Calculated properties

When Ca$_2$Pt$_2$Sn (#71) is calculated with DFT-HSE06, the V/N is 23 Å³/atom.